Calculated properties

At the hybrid DFT (HSE06) level, osmium incorporated on the gallium sublattice (Os_Ga) in zinc-blende GaAs (charge-state-specific ground-state geometry) shows a lowest principal value of the elastic dipole (positive if it expands the crystal) (charge 0) of -3.3 eV, a middle principal value of the elastic dipole (positive if it expands the crystal) (charge 0) of -3.1 eV and a highest principal value of the elastic dipole (positive if it expands the crystal) (charge 0) of 2.5 eV.
At the ωB97M-V/SMD//B3LYP-D4 level, the aqueous cleavage of the B-O bond of B(OH)2-OSi(OH)3 (a cluster model of borosilicate glass) by F⁻ (4 further explicit waters, etchant at 1 mol/L, associative path) (remark: this method missed its lab check) shows a Gibbs energy barrier at 25 °C (largest rise from the reactants or any minimum reached first) of 63.6 kJ/mol, a log10 of the Eyring rate per bond in s⁻¹ (25 °C, 1 mol/L of etchant) of 1.6 and a log10 of the second-order Eyring rate constant per bond in L mol⁻¹ s⁻¹ (25 °C, dilute limit) of 3.7.
At the DD-PBE0 on HSE06 geometries level, Hf on Al's site next to Si on Al's site in alpha-Al2O3 in R-3c (charge -1, spin 1/2, about C3 symmetry, nucleus: Al with 6 O at 1.78 to 1.99 Å, 3.0 Å from the atom with the most spin, mean of 3 alike) (remark: this charge is never the stable one; the isotropic part lacks core polarization) shows an isotropic ²⁷Al hyperfine coupling a of 8.05 MHz and an axial ²⁷Al hyperfine coupling b (A∥ = a + 2b) of 0.68 MHz.
At the PBE0-D3(BJ)/SMD//B3LYP-D4 level, the transformation of H3PO4 plus HfF3(NH2) into NH3 plus P(O)(OH)2(OHfF3) under aqueous conditions (1 M undissociated species in pure water, implicit solvent only) (remark: checked against only a few measurements) shows a Gibbs energy of reaction at 25 °C of -78.2 kJ/mol.
According to DFT (r2SCAN), cleavage along the (111) plane of PbTe in Fm-3m (fracture surfaces ending in Te and Pb layers respectively, originally 1.89 Å apart) (remark: on a k-mesh that may miss the band edges) has a computed band gap (at a rigid opening of 0.15 Å) of 1.06 eV, a computed band gap (at a rigid opening of 0.3 Å) of 1.02 eV, a computed band gap (at a rigid opening of 0.45 Å) of 0.96 eV, a computed band gap (at a rigid opening of 0.6 Å) of 0.89 eV, a computed band gap (at a rigid opening of 0.8 Å) of 0.75 eV and a computed band gap (at a rigid opening of 0.97 Å) of 0.55 eV.
At the HSE06-D3(BJ)//r²SCAN+rVV10 level, the reaction O-Nb(OEt)4* + H2O → O-Nb(OH)(OEt)3* + EtOH (co-reactant's ligand exchange; following O-H* + Nb(OEt)5 → O-Nb(OEt)4* + EtOH; the grafted Nb is bonded to one O and one OH of the surface) on α-cristobalite SiO2(101) with 4.9 single silanols per nm² (1.63 nm² cell) shows a lowest unoccupied level of the slab (after the step, with any gaseous product gone, relative to vacuum) of -2.06 eV.
According to DFT (r2SCAN), interstitial W in Nb2N in P-31m (remark: not checked against measurements) has a solution energy (against bulk W) of 6.60 eV.
According to RPBE//rev-vdW-DF2, SiH3CH3* → SiH2CH3* + H* on the Si-terminated tetragonal MoSi2(112) surface with 2.4 (CH3)3CN/nm² preadsorbed (1.65 nm² surface supercell) (remark: not checked against measurements) has a reaction energy (each species adsorbed separately) of -0.10 eV.
At the DFT (r2SCAN) level, an O atom (bonded to 2 In, 1 Ga and 1 Zn at 1.88 to 2.62 Å) in amorphous mixed oxide of indium, gallium and zinc in the atomic proportions 3:2:1 (quenched structure 4, no defects) (remark: such values missed their lab check; a learned potential made the glass) shows a quadrupole coupling C_Q of ¹⁷O of 3.20 MHz and a field-gradient asymmetry η of 0.78.
At the binary-encounter-Bethe (BEB) theory on G0W0 levels//ωB97X-D3(BJ) level, gaseous SbS2 (name: antimony disulfide) (remark: this method missed its lab check) shows a peak total electron-impact ionization cross section of 13.0 Å².
According to TASK on r²SCAN geometries, GaP (F-43m) with 6.25% of the P atoms replaced by O (1.5×10²¹ cm⁻³) (periodic dopants in charge state q = 0, undoped lattice parameters from r2SCAN, w/o SOC) (remark: not checked against measurements) has a computed change in the band gap on doping (between the host-like band edges) of 0.249 eV.
According to TASK, the Ga vacancy (V_Ga) near the Al2O3/Ga-terminated GaAs(001) interface (interface 1, upper (001) surface of GaAs, cation-terminated, adjoining Al2O3: site 6.1 Å within GaAs, bonded to 4 As) (remark: one site in one model; a metastable level in HSE06; not converged with the cell's size; a broken-symmetry spin state; the same calculation in HSE06 missed its lab check) has a transition level above valence band of GaAs (-1/-2) of 0.29 eV.
At the rev-vdW-DF2 level, the band of the symmetric Ru-Si stretch of SiH bonded to three Ru (one mode per cell) at the reacting site before the step SiH3* → SiH2* + H* (earlier: SiH4 dissociates at its bond to H) on bare Ru(0001) (1.0 nm² cell) (remark: other bonds also changed, which the equation doesn't show) shows a mean length of the stretching bonds of 2.366 Å.
According to DFT (r2SCAN), Ni migration by the vacancy mechanism in RhSi in Pnma (on Rh's site, paired with a vacancy of Rh, axes b < a < c) (remark: this method missed its lab check) has an activation energy of diffusion at a fixed vacancy concentration of 2.64 eV.
According to r²SCAN+rVV10//rev-vdW-DF2, the reaction MoO2(acac)2* → MoO2(acac)* + acac* on Mo(110) precovered with 1.7 acac per nm² (1.75 nm² cell, acac: acetylacetonate) (remark: the same calculation in rev-vdW-DF2 missed its lab check on clean surfaces' barriers; the layer rearranges into a higher form than its reference, and a lower one may exist; the search may have missed a lower arrangement of the layer) has an activation barrier from the adsorbed reactant of 1.26 eV, an energy of the transition state relative to the gas-phase reactant of -4.91 eV and an energy of the transition state less that on the clean surface, both relative to the gas of 1.66 eV.
At the DFT (PBEsol) level, zirconium atoms randomly occupying tungsten lattice sites in W in Im-3m (3.0 for every 100 atomic sites of the perfect crystal) shows a shortest distance from Zr to the nearest Zr of 2.77 Å, a shortest distance from Zr to the nearest W of 2.73 Å and a shortest distance from W to the nearest W of 2.64 Å.